DFT results

V_O–2F complex near the interface of a-Al$_2$O$_3$ on a-InGaZn$_4$O$_7$, d$_{int}$ = 1.9 Å (in a-Al$_2$O$_3$, from interface #1)
functional: r2SCAN
remark: one site in one model; a lower structure may be missing; not checked against measurements
binding energy (positive if bound) relative to 2 separate atoms of interstitial F 3.7 Å into the amorphous Al$_2$O$_3$, Fermi level at the VBM of amorphous InGaZn$_4$O$_7$: 2.01 eV
E$_b$ (positive = bound) vs. 2 isolated interstitial F atoms 3.7 Å into a-Al$_2$O$_3$, E$_F$ at midgap of a-InGaZn$_4$O$_7$: 2.01 eV
E$_{bind}$ (>0 if bound) with respect to 2 separate F_i at 3.7 Å inside a-Al$_2$O$_3$, E$_F$ at the a-InGaZn$_4$O$_7$ conduction-band minimum: 2.01 eV